crystal  symmetry  theory  magnetization M [μB per atom]
zirconium silicate  No. 141  GGA-PBE  0.00